When a Ga atom (bonded to 4 O at 1.77 to 1.93 Å) in InGaZnO₄ in a low-density amorphous state at 5.53 g/cm³ (defect-free, quenched sample 4) is calculated with r²SCAN (remark: such values missed their lab check; a learned potential made the glass), the ⁷¹Ga quadrupole coupling constant (C_Q) is -25.9 MHz and the electric field gradient asymmetry parameter is 0.63.